DFT results

Compound; Case; Method; Remark; Result
unsupported (001) nanosheet comprising 6 cationic layers of m-ZrO2 (P21/c); with 2 × (O added as a peroxide) on each face per 27 Å² cell; r2SCAN+rVV10; "not checked against measurements; the k-mesh can miss a band edge"; Eea relative to the bulk conduction-band edge (mean of both sides) 4.67 eV
free-standing (111) slab of polar orthorhombic (Pca21) Hf0.5Zr0.5O2 with 2 cation layers; polar axis c, Hf and Zr in alternate planes, with 4 × (O replaced by 2 F) on each face per 45 Å² cell; one-shot HSE06 on r2SCAN+rVV10 orbitals and geometries; "not checked against measurements; it may have no barrier to the lower form; only metastable; the k-mesh can miss a band edge"; "electron affinity (EA) based on the bulk conduction band edge, on the face with positive polarisation charge 4.70 eV; bulk-based EA of the negatively polarized surface 5.13 eV"
a free-standing (201) film of 5 cation layers cut from antipolar orthorhombic (Pbca) HfO2; indexed on a 10.0 × 5.2 × 5.0 Å cell, bare; one-shot HSE06 on r2SCAN+rVV10 orbitals and geometries; "not checked against measurements; it may have no barrier to the lower form; only metastable; the k-mesh can miss a band edge"; "bulk-based electron affinity of the surface with the higher vacuum level 1.76 eV; χ (bulk CBM, lower-E_vac side) 1.42 eV"